With r²SCAN+rVV10, we obtain for (BF3)2(PF3) (space group P3m1) a volume per atom of 16.6 Å^3/atom.
With rev-vdW-DF2, we obtain for AlI5 (space group P63/mcm) a volume per atom of 42.4 Å^3/atom.